{"formula": "Li4Ni3O3F4", "sg": "I4/mmm", "xc": "r2SCAN+U", "K0 [GPa]": 125}
{"formula": "Ba6N3Br2F", "sg": "P-3m1", "xc": "DFT (r2SCAN)", "K0 [GPa]": 45}
{"formula": "Ca3Ni7C2", "sg": "R-3m", "xc": "DFT (r2SCAN)", "K0 [GPa]": 117}
{"formula": "ZnMnFe4O8", "sg": "F-43m", "xc": "r2SCAN+U", "K0 [GPa]": 178}
{"formula": "Co2V2O7", "sg": "P21/c", "xc": "r2SCAN+U", "K0 [GPa]": 109}
{"formula": "Co2AlSi", "sg": "Fm-3m", "xc": "DFT (r2SCAN)", "K0 [GPa]": 222}
{"formula": "SrCu2Ga", "sg": "R-3m", "xc": "r2SCAN+rVV10", "K0 [GPa]": 63}
{"formula": "YMoF6", "sg": "R-3", "xc": "DFT (r2SCAN)", "K0 [GPa]": 5}
{"formula": "Y2MoO6", "sg": "P42/mnm", "xc": "DFT (r2SCAN)", "K0 [GPa]": 172}
{"formula": "Sr3Al2P4", "sg": "C2/c", "xc": "DFT (r2SCAN)", "K0 [GPa]": 56}
{"formula": "monoclinic Cr5Te8", "sg": "C2/m", "xc": "DFT (r2SCAN)", "K0 [GPa]": 43}
{"formula": "VMn2PdP2", "sg": "Pmc21", "xc": "DFT (r2SCAN)", "K0 [GPa]": 105}
{"formula": "rocksalt YAs", "sg": "Fm-3m", "xc": "DFT (r2SCAN)", "K0 [GPa]": 82}
{"formula": "BaO", "sg": "P63/mmc", "measured": "BaO (NaCl type, Fm-3m): bulk modulus = 69 GPa (mean cation polyhedral modulus, equals crystal's by symmetry)", "xc": "r2SCAN+rVV10", "K0 [GPa]": 63}
{"formula": "Pt9Cu3B5", "sg": "P-62m", "xc": "DFT (r2SCAN)", "K0 [GPa]": 248}
{"formula": "TiPN3", "sg": "C2/c", "xc": "DFT (r2SCAN)", "K0 [GPa]": 233}
{"formula": "AgHg2InSe4", "sg": "I-42m", "xc": "r2SCAN+rVV10", "K0 [GPa]": 51}
{"formula": "Lu3AlO6", "sg": "R-3", "xc": "DFT (r2SCAN)", "K0 [GPa]": 177}
{"formula": "BaIBr", "sg": "Pnma", "xc": "r2SCAN+rVV10", "K0 [GPa]": 30}
{"formula": "La3FeO6", "sg": "Cmc21", "xc": "DFT (r2SCAN)", "K0 [GPa]": 123}
{"formula": "RbSc5S8", "sg": "C2/m", "xc": "DFT (r2SCAN)", "K0 [GPa]": 50}
{"formula": "CaGaGeH", "sg": "P3m1", "xc": "DFT (r2SCAN)", "K0 [GPa]": 57}
{"formula": "L12 Ni3Ge", "sg": "Pm-3m", "xc": "DFT (r2SCAN)", "K0 [GPa]": 215}
{"formula": "CaPd3O4", "sg": "Pm-3n", "xc": "DFT (r2SCAN)", "K0 [GPa]": 184}
{"formula": "SrSi3", "sg": "I4/mmm", "xc": "DFT (r2SCAN)", "K0 [GPa]": 56}
{"formula": "Fe5Co4Ge", "sg": "C2/m", "xc": "DFT (r2SCAN)", "K0 [GPa]": 184}
{"formula": "Co2Sc2O3Se2", "sg": "Immm", "xc": "DFT (r2SCAN)", "K0 [GPa]": 116}
{"formula": "MgTiNi", "sg": "P4/nmm", "xc": "DFT (r2SCAN)", "K0 [GPa]": 80}
{"formula": "Cu2Zn3O2(AsO4)2", "sg": "P-1", "xc": "r2SCAN+U+rVV10", "K0 [GPa]": 85}
{"formula": "MgZnFe4O8", "sg": "F-43m", "xc": "r2SCAN+U", "K0 [GPa]": 179}
{"formula": "double perovskite La2MnTiO6", "xc": "r2SCAN+U", "K0 [GPa]": 159}
{"formula": "Ga2Te5", "sg": "I4/m", "xc": "r2SCAN+rVV10", "K0 [GPa]": 24}